Calculated properties

According to r2SCAN-L, ordered Hf0.5Zr0.5Mn2 [F-43m] has a net moment of 0.59 μB per atom.

According to rVV10, Sc2TiS4 [Cmmm] (on the lattice of Sc2HfS4) has a net moment of 0.14 μB per atom.